{"compound": "Fe2CoNi3", "space_group": "P2/m, no. 10", "method": "r2SCAN meta-GGA", "DOS within ~0.2 eV of E_F [states/eV per atom]": 0.555, "DOS spin polarization near E_F [%]": -51.80, "largest on-site spin moment [Bohr magnetons]": 3.020}
{"compound": "WTi2O6", "space_group": "C2, no. 5", "method": "r2SCAN meta-GGA", "DOS within ~0.2 eV of E_F [states/eV per atom]": 0.216, "DOS spin polarization near E_F [%]": 71.13, "largest on-site spin moment [Bohr magnetons]": 0.851}
{"compound": "SrPd2In", "space_group": "Pmma, no. 51", "method": "r2SCAN meta-GGA", "DOS within ~0.2 eV of E_F [states/eV per atom]": 0.378}
{"compound": "Ta2GaSi", "space_group": "P63/mmc", "method": "optB88-vdW", "DOS within ~0.2 eV of E_F [states/eV per atom]": 0.560}
{"compound": "Ni2CuSn", "space_group": "Fm-3m, no. 225", "system": "under uniaxial strain of +3% in the [110] direction", "method": "HSE06 hybrid DFT", "DOS within ~0.2 eV of E_F [states/eV per atom]": 0.393, "average Fermi velocity [10⁵ m/s]": 8.213, "strain energy [meV atom⁻¹]": 2.501, "uniaxial stress (+ tensile, − compressive) [GPa]": -0.241}
{"compound": "AgCu2Br4", "space_group": "P-42m", "system": "at 1 GPa", "method": "r2SCAN meta-GGA", "DOS within ~0.2 eV of E_F [states/eV per atom]": 0.943}
{"compound": "Bi2Te3-type In2Te3", "system": "applied [1-100]–[11-20] shear of +6.75%", "method": "TM", "DOS within ~0.2 eV of E_F [states/eV per atom]": 0.292}
{"compound": "TaVCo2", "space_group": "P21/m, no. 11", "system": "fixed TaNbCo2 cell", "method": "DFT (PBEsol)", "DOS within ~0.2 eV of E_F [states/eV per atom]": 0.761}